{"compound": "chlorinated m-HfO2(-111) with 9.2 Cl/nm²", "system": "reaction Hf(Me2amd)2* + Cl* + H(Me2amd)(g) → Hf(Me2amd)3* + HCl(g) (Me2amd = N,N'-dimethylacetamidinate) at a top Hf atom (originally bonded to 4 O and 3 Cl), surface unit cell of 1.31 nm²", "method": "r2SCAN+rVV10", "remark": "not checked against measurements; includes the strain of a crowded layer; may include a rearrangement of the surface", "energy change on ligand uptake [eV]": 0.46}
{"compound": "fluorinated α-Al2O3(0001) with 15.3 F/nm²", "system": "reaction Al* + en(g) → Al(en)* (en = ethylenediamine) at a top Al atom (originally bonded to 3 O and 3 F), surface unit cell of 1.37 nm²", "method": "ωB97M-V//r2SCAN+rVV10", "remark": "not checked against measurements", "energy change on ligand uptake [eV]": -0.68}
{"compound": "β-ZrF4(100) slab", "system": "reaction Zr(Me2amd)* + F* + H(Me2amd)(g) → Zr(Me2amd)2* + HF(g) (Me2amd = N,N'-dimethylacetamidinate) at a top Zr atom (originally bonded to 6 F), surface unit cell of 1.54 nm²", "method": "r2SCAN+rVV10", "remark": "not checked against measurements; a state may be metastable", "energy change on ligand uptake [eV]": 0.27}
{"compound": "β-ZrF4(-111) slab", "system": "reaction Zr(acac)3* + F* + Hacac(g) → Zr(acac)4* + HF(g) at a top Zr atom (originally bonded to 6 F), surface unit cell of 1.80 nm²", "method": "rev-vdW-DF2//r2SCAN+rVV10", "remark": "not checked against measurements; a state may be metastable", "energy change on ligand uptake [eV]": 0.63}